Computed values

Rb3CeAc2S6 [C2/m] was studied in r2SCAN+rVV10, where its average phonon frequency of the Rb atoms equals 79 cm-1, its average phonon frequency of the Ce atoms equals 111 cm-1, its average phonon frequency of the Ac atoms equals 86 cm-1 and its average phonon frequency of the S atoms equals 194 cm-1.
Hole carriers in marcasite-type ruthenium diantimonide was studied in r2SCAN + SOC (remark: The undoped crystal's own electrons and holes change the coefficient by 10 μV/K or more up to 10¹⁸ per cm³ at 300 K, up to 10²⁰ at 600 K and up to 10²⁰ at 900 K, and the second set's often at heavier doping and lower temperature too. Those values hang on the gap, and on giving electrons and holes the same relaxation time. HSE06 gives these bands a gap of 0.52 eV), where its Seebeck coefficient at 900 K and a carrier concentration of 1e+18 cm⁻³ equals 72 μV/K, its Seebeck coefficient at 900 K and a carrier concentration of 1e+19 cm⁻³ equals 91 μV/K, its Seebeck coefficient at 900 K and a carrier concentration of 1e+20 cm⁻³ equals 209 μV/K and its Seebeck coefficient at 900 K and a carrier concentration of 1e+21 cm⁻³ equals 172 μV/K.
barium iridium oxide (Ba2Ir3O8) [C2/m] was studied in r2SCAN, where its mean phonon frequency equals 335 cm-1, its Debye temperature Θ_D based on the mean phonon frequency ⟨ω⟩ equals 643 K, its largest phonon DOS gap equals 25 cm-1, its zero-point vibrational energy equals 62.3 meV per atom and its constant-volume specific heat capacity at 298 K equals 0.258 J/(g K).
Within r2SCAN, tricobalt tetrasulfide [Fd-3m] is found to have a frequency of the highest phonon mode of 405 cm-1, a mean phonon frequency of 275 cm-1, a Debye temperature Θ_D based on the mean phonon frequency ⟨ω⟩ of 527 K, a largest phonon DOS gap of 0 cm-1, a zero-point vibrational energy of 51.1 meV per atom and a constant-volume specific heat capacity at 298 K of 0.490 J/(g K).
Within r2SCAN + SOC, hole carriers in ordered HgTe0.5Se0.25S0.25 [I-42m] (remark: The undoped crystal's own electrons and holes change the coefficient by 10 μV/K or more up to 10¹⁹ per cm³ at 300 K, up to 10²⁰ at 600 K and up to 10²⁰ at 900 K, and the second set's often at heavier doping and lower temperature too. Those values, of which some even have their sign reversed, hang on the gap, and on giving electrons and holes the same relaxation time. r2SCAN usually makes a gap too narrow. HSE06 gives these bands no gap) is found to have a Seebeck coefficient at 900 K and a carrier concentration of 1e+18 cm⁻³ of -37 μV/K, a Seebeck coefficient at 900 K and a carrier concentration of 1e+19 cm⁻³ of -10 μV/K, a Seebeck coefficient at 900 K and a carrier concentration of 1e+20 cm⁻³ of 158 μV/K and a Seebeck coefficient at 900 K and a carrier concentration of 1e+21 cm⁻³ of 107 μV/K.
indium vanadium oxide (InV2O6) [P-1] (at 600 K) was studied in r2SCAN+U, where its median mean free path (MFP) of heat-conducting phonons equals 11 nm, its median phonon group velocity (heat-carrying modes) equals 3.2 km/s and its τ_median of heat-conducting phonons equals 3.1 ps.
Within r2SCAN, Ca2Mg2As2O [I4/mmm] is found to have a Mg–O nearest-neighbor distance of 2.10 angstrom, a Ca–O nearest-neighbor distance of 2.48 angstrom and a Mg–As nearest-neighbor distance of 2.87 angstrom.
MnAs2O4 [P4_2/mbc] was studied in r2SCAN+U, where its mean onsite force constant of the manganese atoms equals 153 N/m, its mean onsite force constant of the arsenic atoms equals 351 N/m and its mean onsite force constant of the oxygen atoms equals 198 N/m.
Ag2CdSiTe4 [I-42m] was studied in r2SCAN and r2SCAN+rVV10, where its highest polar longitudinal optical phonon frequency equals 359 cm-1.
Within r2SCAN, Mo2BC [Cmcm] is found to have a λ_ep of 0.98, a Σλ_ν/λ for the three lowest phonon branches (ν = 1–3) of 60 %, a superconducting transition temperature of 9.1 K, a superconducting critical temperature T_c (anisotropic calculation) of 14 K, a Tc (McMillan) of 9.9 K and a superconducting transition temperature from the Allen–Dynes formula of 10 K. Experiment gives it a superconducting temperature of 5.4 K.
Within r2SCAN+rVV10, In3AsSe3 [Pmn2_1] (at 300 K) is found to have a lattice thermal conductivity along the a axis within a single 100 nm grain of 3.3 W/mK, an intragranular κ_lat along the b axis (grain size 100 nm) of 0.88 W/mK and a lattice thermal conductivity along the c axis within a single 100 nm grain of 1.2 W/mK.
Within r2SCAN+rVV10, gold(I) chloride [I4_1/amd] is found to have a percent change in lattice parameter a per 1% change in volume of 0.47 and a linear strain along c (%) per 1% increase in volume of 0.06.
Within HSE06 + SOC, electrons as charge carriers in gallium aluminum antimonide (GaAl2Sb3) [Cc] is found to have a Seebeck coefficient at 600 K and a carrier concentration of 1e+18 cm⁻³ of -639 μV/K, a Seebeck coefficient at 600 K and a carrier concentration of 1e+19 cm⁻³ of -442 μV/K, a Seebeck coefficient at 600 K and a carrier concentration of 1e+20 cm⁻³ of -249 μV/K and a Seebeck coefficient at 600 K and a carrier concentration of 1e+21 cm⁻³ of -92 μV/K.
lutetium titanate [C2/m] was studied in r2SCAN, where its static dielectric constant κ equals 13.6.
Within r2SCAN, silver copper fluoride (Ag3CuF8) [R-3m] is found to have an Ag RMS displacement per axis at 298 K of 0.099 angstrom, a Cu RMS displacement per axis at 298 K of 0.081 angstrom and a F RMS displacement per axis at 298 K of 0.119 angstrom.
Within r2SCAN + SOC, electrons as charge carriers in struvite-type KMgAsO4·6H2O is found to have a Seebeck coefficient at room temperature and a carrier concentration of 1e+18 cm⁻³ of -410 μV/K, a Seebeck coefficient at room temperature and a carrier concentration of 1e+19 cm⁻³ of -218 μV/K and a Seebeck coefficient at room temperature and a carrier concentration of 1e+20 cm⁻³ of -71 μV/K.